Simulation summary

Formula & Case & Functional & Transition-state interatomic distance of the C–Ru bond broken in the reaction, larger of two values [angstrom] & Lower bound on the TS imaginary frequency [cm^-1] \\
\hline
clean Ru(0001) & reaction Cl* + SiMe3* → SiMe3Cl (ligand's removal by a reducing agent's fragment; following SiMe3Cl → SiMe3* + Cl*; the grafted Si is bonded to three Ru of the surface), cell cross-section 1.01 nm² parallel to the surface & r2SCAN+rVV10 & 4.50 & 156 \\